Computed values

When BeS (P42/mnm) (+3% biaxial strain in the (001) plane) is calculated with PBEsol, the elastic strain energy is 13.06 meV/atom and the avg. in-plane stress (+ = tension) is 4.821 GPa.